| compound | case | theory | remark | shortest adsorbate-to-substrate C–Rh bond distance [Å] |
|---|---|---|---|---|
| atomic C adsorbed on Rh(211) precovered with 16.9 O per nm² | 1.07 nm² cell | rev-vdW-DF2 | the surface itself rearranges; the layer has a lower arrangement that the search missed; may include a further rebuilding of the surface; the layer is metastable | 1.91 |